- U2TlSe6 (space group Immm), +3.6% biaxial strain in the (001) plane: r²SCAN (remark: doubtful) energy relative to the unstrained cell 19.24 meV/atom, mean in-plane stress, positive in tension 2.832 GPa
- tetragonal P3Cl14Br (space group No. 87), -1% uniaxial strain along [110]: GGA-PBEsol energy relative to the unstrained cell 0.068 meV/atom, uniaxial stress, positive in tension -0.063 GPa
- tetragonal Hf5N4 (space group No. 87), -3.6% biaxial strain in the (110) plane, other dimensions held: GGA-PBEsol energy relative to the unstrained cell 67.96 meV/atom, mean in-plane stress, positive in tension -26.22 GPa
- TiPd3 (space group Pmmn), -1.5% biaxial strain in the (001) plane: r²SCAN energy relative to the unstrained cell 6.518 meV/atom, mean in-plane stress, positive in tension -4.712 GPa
- monoclinic Hf4ZrTi3O4 (space group No. 8), +1.6% biaxial strain in the (010) plane, other dimensions held: MACE-MPA-0 (machine-learned potential) energy relative to the unstrained cell 8.726 meV/atom, mean in-plane stress, positive in tension 5.784 GPa
- monoclinic Ga4SbAs3 (space group No. 8), +3% uniaxial strain along [001]: r²SCAN energy relative to the unstrained cell 7.357 meV/atom, uniaxial stress, positive in tension 3.171 GPa
- Y3PbC (space group Pm-3m), +1.6% biaxial strain in the (110) plane: PET-MAD-S 1.6 (machine-learned potential) energy relative to the unstrained cell 6.498 meV/atom, mean in-plane stress, positive in tension 2.707 GPa
- tetragonal VCrPt6 (space group No. 123), -1.5% biaxial strain in the (001) plane: MACE-MPA-0 (machine-learned potential) energy relative to the unstrained cell 7.898 meV/atom, mean in-plane stress, positive in tension -5.792 GPa
- hexagonal AgAlO2 (space group No. 194), +1.2% shear strain between [11-20] and [1-100]: r²SCAN energy relative to the unstrained cell 0.571 meV/atom, shear stress 1.378 GPa
- hexagonal BaAl2O4 (space group No. 182), +2.4% uniaxial strain along [0001]: rigid-ion Morse (force field) energy relative to the unstrained cell 4.420 meV/atom, uniaxial stress, positive in tension 4.010 GPa
- Mo2C (space group Pbcn), +1% biaxial strain in the (100) plane: MACE-MPA-0 (machine-learned potential) energy relative to the unstrained cell 3.005 meV/atom, mean in-plane stress, positive in tension 3.842 GPa
- tetragonal K2CdTiO4 (space group No. 82), +3.38% shear strain between [001] and [110]: r²SCAN energy relative to the unstrained cell 1.352 meV/atom, shear stress 0.740 GPa